Simulation summary

compound, space group, system, functional, remark, result
titanium monosilicide, "Pnma, no. 62", "isolated [010] nanowire with a diameter of 1.02 nm, made, 20 atoms per unit cell, composition Ti10Si10", r2SCAN, "not checked against measurements; magnetic here, unlike the bulk, perhaps spuriously", per-atom excess energy E_exc vs. bulk (0 K) 0.888 eV/atom; excess energy normalized by the nominal surface area at 0 K 2.45 J/m2
zirconium trialuminide, "I4/mmm, no. 139", "isolated [110] nanowire with a diameter of 0.48 nm, made, D0_23, 6-atom axial repeat (Al4Zr2)", PBEsol on rescaled r2SCAN geometries, not checked against measurements, "energy per atom relative to the bulk crystal at 0 K (excess atoms referenced to Zr metal) 1.755 eV/atom; excess energy normalised by nominal surface area (T = 0 K, extra atoms referred to zirconium metal) 1.98 J/m2"
AlSc, "Pm-3m, no. 221", "isolated [100] nanowire with a diameter of 0.76 nm, made, 8 atoms per unit cell, composition Al4Sc4", PBEsol on rescaled r2SCAN geometries, not checked against measurements, per-atom excess energy E_exc vs. bulk (0 K) 1.040 eV/atom; excess energy normalized by the nominal surface area at 0 K 1.68 J/m2
Al3Ti, I4/mmm, "free-standing 1.37 nm thick (112) film, D022 structure, 6 atomic layers", RPBE on rescaled r2SCAN geometries, not checked against measurements, per-atom excess energy E_exc vs. bulk (0 K) 0.203 eV/atom; excess energy normalized by the nominal surface area at 0 K 1.39 J/m2
nickel monosilicide, "Pnma, no. 62", "isolated [001] nanowire with a diameter of 1.51 nm, made, 84 atoms per unit cell, composition Ni42Si42", PBEsol on rescaled r2SCAN geometries, not checked against measurements; partly reconstructed from the ideal cut, per-atom excess energy E_exc vs. bulk (0 K) 0.422 eV/atom; excess energy normalized by the nominal surface area at 0 K 2.16 J/m2
nickel, "Fm-3m, no. 225", "isolated [111] nanowire with a diameter of 0.47 nm, made, 10-atom repeat unit", r2SCAN on rescaled PBEsol geometries, not checked against measurements, per-atom excess energy E_exc vs. bulk (0 K) 1.472 eV/atom; excess energy normalized by the nominal surface area at 0 K 2.64 J/m2
niobium disilicide, "P6222, no. 180", "freestanding 1.62 nm (10-10) film, 23 atomic layers, symmetric Si termination, as-cut d12 = 0.66 Å to the subsurface Si layer", r2SCAN, not checked against measurements, energy per atom relative to the bulk crystal at 0 K (excess atoms referenced to diamond-structure Si) 0.223 eV/atom; 0 K surface excess energy per nominal area with a diamond-cubic silicon reservoir for off-stoichiometric atoms 1.97 J/m2
Ru2Si, "Pnma, no. 62", "freestanding 0.2 nm (010) film, 1 monolayer", PBEsol on rescaled r2SCAN geometries, not checked against measurements, per-atom excess energy E_exc vs. bulk (0 K) 2.209 eV/atom; excess energy normalized by the nominal surface area at 0 K 2.75 J/m2
zirconium disilicide, "Cmcm, no. 63", "isolated [001] nanowire with a diameter of 1.56 nm, made, 42 atoms per unit cell, composition Zr14Si28", PBEsol on rescaled r2SCAN geometries, not checked against measurements; partly reconstructed from the ideal cut, per-atom excess energy E_exc vs. bulk (0 K) 0.517 eV/atom; excess energy normalized by the nominal surface area at 0 K 1.97 J/m2
purple plague, "Fm-3m, no. 225", "isolated [110] nanowire with a diameter of 0.77 nm, made, 11 atoms per unit cell, composition Al7Au4", RPBE on rescaled r2SCAN geometries, not checked against measurements, "energy per atom relative to the bulk crystal at 0 K (excess atoms referenced to Au metal) 0.568 eV/atom; excess energy normalised by nominal surface area (T = 0 K, extra atoms referred to gold metal) 0.94 J/m2"
HfN, Fm-3m, "free-standing 2.99 nm thick (111) film, 23 atomic layers, both faces Hf-terminated", PBEsol on rescaled r2SCAN geometries, not checked against measurements, "energy per atom relative to the bulk crystal at 0 K (excess atoms referenced to Hf metal) 0.100 eV/atom; excess energy normalised by nominal surface area (T = 0 K, extra atoms referred to hafnium metal) 2.11 J/m2"
Al3Ir, "P63/mmc, no. 194", "freestanding 1.49 nm (11-20) film, 7-atomic-layer-thick film", RPBE on rescaled r2SCAN geometries, not checked against measurements, per-atom excess energy E_exc vs. bulk (0 K) 0.141 eV/atom; excess energy normalized by the nominal surface area at 0 K 1.08 J/m2
Al3Hf, "I4/mmm, no. 139", "freestanding 1.88 nm (101) film, D0₂₂ phase, N = 21 layers, Al-terminated both sides, cut at 0.90 Å above the next Al layer", r2SCAN, not checked against measurements; partly reconstructed from the ideal cut, "energy per atom relative to the bulk crystal at 0 K (excess atoms referenced to Al metal) 0.171 eV/atom; excess energy normalised by nominal surface area (T = 0 K, extra atoms referred to aluminum metal) 1.51 J/m2"
platinum dialuminide, "Fm-3m, no. 225", "isolated [110] nanowire with a diameter of 1.05 nm, made, 21 atoms per unit cell, composition Al14Pt7", PBEsol on rescaled r2SCAN geometries, not checked against measurements; partly reconstructed from the ideal cut, per-atom excess energy E_exc vs. bulk (0 K) 0.614 eV/atom; excess energy normalized by the nominal surface area at 0 K 1.51 J/m2
Ni2Al3, P-3m1, "free-standing 1.08 nm diameter [2-1-10] nanowire, 27 atoms per repeat, as Al16Ni11", RPBE on rescaled r2SCAN geometries, not checked against measurements, "energy per atom relative to the bulk crystal at 0 K (excess atoms referenced to Ni metal) 0.568 eV/atom; excess energy normalised by nominal surface area (T = 0 K, extra atoms referred to nickel metal) 1.75 J/m2"
Al2Sc, "Fd-3m, no. 227", "freestanding 2.4 nm (111) film, 21 atomic planes, both surfaces ending in Al 1.64 Å above the adjacent Sc plane as cut", r2SCAN, not checked against measurements, "energy per atom relative to the bulk crystal at 0 K (excess atoms referenced to Al metal) 0.092 eV/atom; excess energy normalised by nominal surface area (T = 0 K, extra atoms referred to aluminum metal) 0.98 J/m2"
AlOs, "Pm-3m, no. 221", "freestanding 1.82 nm (111) film, 21 atomic planes, top and bottom surfaces terminated by aluminum", PBEsol on rescaled r2SCAN geometries, not checked against measurements, "energy per atom relative to the bulk crystal at 0 K (excess atoms referenced to Al metal) 0.210 eV/atom; excess energy normalised by nominal surface area (T = 0 K, extra atoms referred to aluminum metal) 2.27 J/m2"